Calculated properties

Compound & Space group & System & observed & Method & Remark & Result \\
\hline
ordered Hf₀.₅Zr₀.₅O₂ & I4₁md, tetragonal & V(O) (q = 0) (site 5 of 5), 48-atom host supercell & - & DFT-HSE06 & - & theoretical max. energy gap near EF 3.401 eV; theoretical HOMO-LUMO energy gap ΔEHL 2.137 eV \\
MgY2Sc & P4/mmm & (110) surface, 7.4 Å film & - & DFT-r2SCAN & - & average DOS within approximately ±0.2 eV of the Fermi level 1.850 states/eV per atom \\
TlGaF6 & R-3 & neutral Ga vacancy, 32-atom cell & - & DFT (LDA) & - & M_tot per cell 3 μB; largest local spin magnetic moment μ_spin 0.506 μB \\
ε-Fe₅Al₈ & - & Ti(Fe) (12-fold site), sublattice concentration 1/10 & - & DFT-r2SCAN & - & substitutional energy 0.03 eV \\
SrAl2Te4 & Cccm & neutral Te vacancy (site 2 of 2), 28-atom cell, from the pure elements & - & DFT-HSE06 & doubtful: it includes the strain energy of another functional's geometry & formation energy 2.94 eV \\
fluorite-type purple gold & - & Cd(Au), sublattice concentration 1/8 & - & DFT-HSE06 & doubtful: it includes the strain energy of another functional's geometry & substitutional energy 2.15 eV \\
NiCuSn₆(11-20) surface & R-3, rhombohedral & 9.3 Å slab & - & MGGAC & - & theoretical electronic band gap 0.00 eV \\
tetragonal zircon BVO & I4₁/amd, tetragonal & W(V), sublattice concentration 1/6 & - & HLE17 & - & M_tot per cell 0.990 μB; largest local spin magnetic moment μ_spin 0.517 μB \\
LiRuO₃(001) surface & P2₁/m, monoclinic & 14.2 Å slab & - & DFT-PBEsol & - & WF 5.81 eV \\
Ca₃Co₂O₆ & R-3c, rhombohedral & - & ordered moment 5.3 μB (for Co, CoII site, long-period incommensurate structure, moments along c, neutron diffraction) & r2SCAN+rVV10 & - & largest local spin magnetic moment μ_spin 2.909 μB \\
ZrP₂O₆F₂ & P-3, trigonal & V(F) (q = 0), 33-atom supercell, elemental reference states & - & HSE06+D3(BJ) & doubtful: it includes the strain energy of another functional's geometry & formation energy 5.47 eV \\
Au₇AgIn₂Sn₂ & C2/m, monoclinic & Ge(Sn), sublattice concentration 1/4 & - & MS-PBEl & doubtful: it includes the strain energy of another functional's geometry & substitutional energy 0.57 eV \\
TiW₂Mn & F-43m, cubic & - & - & DFT-PBEsol & - & average DOS within approximately ±0.2 eV of the Fermi level 0.604 states/eV per atom; average electron speed at the Fermi level 4.668 10⁵ m/s; VRH shear modulus G 107.6 GPa; VRH Young's modulus 283.2 GPa; stiffness matrix element C11 438.5 GPa; stiffness matrix element C12 166.8 GPa \\
Zr₂V₃Al & R-3m, rhombohedral & - & - & PET-OMAD-S (machine-learned potential) & - & VRH shear modulus G 36.07 GPa; VRH Young's modulus 98.68 GPa; stiffness matrix element C11 170.3 GPa; stiffness matrix element C12 126.1 GPa; stiffness matrix element C13 81.00 GPa; stiffness matrix element C33 204.7 GPa \\
La₂Pt₄AlGe₃ & P-4m2, tetragonal & V(Pt) (q = 0) (site 2 of 3), 30-atom host supercell & - & DFT-r2SCAN & doubtful: the cell may not be fully relaxed & average DOS within approximately ±0.4 eV of the Fermi level 0.517 states/eV per atom \\
Y₂InGaAl₄ & P4/mmm, tetragonal & - & - & DFT-r2SCAN & - & atomic volume 20.0 Å³ per atom \\
CrCo5As & P4/mmm & neutral Cr-on-As antisite, 28-atom cell, from the pure elements & - & DFT-PBEsol & - & formation energy 2.68 eV \\
Zr2Rh25 & I4/mmm & middle pair & - & HISS & - & average DOS within approximately ±0.4 eV of the Fermi level 0.740 states/eV per atom \\
Y₄Al₅Zn & Amm2, orthorhombic & - & - & PET-MAD-S 1.6 (machine-learned potential) & - & heat of formation -0.50 eV atom⁻¹ \\
In₄Ga₄As₃Sb₅ & Pmm2, orthorhombic & V(As) (q = 0) (site 2 of 3), 32-atom supercell, elemental reference states & - & DFT-HSE06 & doubtful: it includes the strain energy of another functional's geometry & formation energy 2.96 eV \\
Ti₂FePtSb₂ & I-42d, tetragonal & - & - & DFT-PBEsol & doubtful & hole conductivity effective mass (directional harmonic mean) 0.678 mₑ \\
Cs₃YF₆ & P-1, triclinic & V(F) (q = 0) (site 3 of 3), 30-atom host supercell & - & DFT-HSE06 & - & avg. 1NN radial relaxation around the defect (+ outward, − inward) 0.075 angstrom; largest host-atom relaxation distance 0.446 angstrom \\
ScRhCu₄ & F-43m, cubic & Rh(Cu) (q = 0), 24-atom supercell, elemental reference states & - & MS-B86bl & doubtful: it includes the strain energy of another functional's geometry & formation energy -0.05 eV \\
α-MgCl2 & R-3m & - & band gap 9.2 eV & evGW0@PBEsol & - & theoretical smallest direct gap 8.362 eV \\